DFT results

tetragonal AlAsO<sub>4</sub> in I4<sub>1</sub>md, compare: structure
functional: LDA against the same structure relaxed again
energy in LDA above the lower structure in its try's report: -90 meV per atom